First-principles data

With r²SCAN, we obtain for BaNa$_{2}$O$_{7}$Ta$_{2}$ (space group I4/mmm) an electron effective mass for density of states calculations of 1.2 m₀, an effective density of states in the conduction band at 300 K of 3.4e+19 per cm³, an energy offset of the second conduction band from the first of 0.07 eV, a hole effective mass of 3.1 m₀, a hole density-of-states effective mass of 4.5 m₀ and an effective valence band density of states (300 K) of 2.4e+20 per cm³.